Compound & Symmetry & Case & Theory & Remark & Energy of formation [eV/atom] \\
\hline
monoclinic Al$_2$PSb & Pm & - & PET-MAD-S 1.6 (machine-learned potential) & - & -0.43 \\
orthorhombic FeCoB & Ima2 & - & PET-OMat-S (machine-learned potential) & - & -0.29 \\
monoclinic SnSi$_2$Ge$_3$ & Cm & - & DFT (PBE) & doubtful: it includes the strain energy of another functional's geometry & 0.08 \\
orthorhombic TiTaGe$_2$Si$_2$ & F222 & - & MACE-MPA-0 (machine-learned potential) & - & -0.40 \\
orthorhombic Ag$_3$PS$_4$ & Pmn2$_1$ & - & DFT (PBEsol) & - & -0.20 \\
MgCd4SSe4 & Imm2 & - & DFT (PBEsol) & - & -0.71 \\
Ta2NbCN2 & Amm2 & - & MACE-MPA-0 (machine-learned potential) & - & -0.74 \\
monoclinic InGaSe$_2$ & P2/m & - & SevenNet-l3i5 (machine-learned potential) & - & -0.41 \\
rhombohedral Sb$_2$Se$_3$ & - & two-dimensional structure, 1 layer thick & r2SCAN+D3(BJ) & - & -0.22 \\
monoclinic MnFe$_5$ & P2/m & - & DFT (PBEsol) & - & 0.03 \\
monoclinic TiIrBr$_6$ & C2 & - & DFT-LDA & doubtful: it includes the strain energy of another functional's geometry & -1.04 \\
trigonal MnFeNi & P3m1 & - & DFT (PBE) & doubtful: it includes the strain energy of another functional's geometry & 0.09 \\
monoclinic Sn$_2$Ge$_5$C & Pm & - & DFT-LDA & doubtful: it includes the strain energy of another functional's geometry & 0.55 \\
BaSrTi2O6 & I4mm & - & DFT (PBE) & - & -3.12 \\
ScAl3O6 & R3 & - & r2SCAN meta-GGA & doubtful: it includes the strain energy of another functional's geometry & -3.45 \\
monoclinic Pt$_4$RuIrNi$_2$Si$_8$ & Cm & - & SevenNet-0 (machine-learned potential) & - & -0.65 \\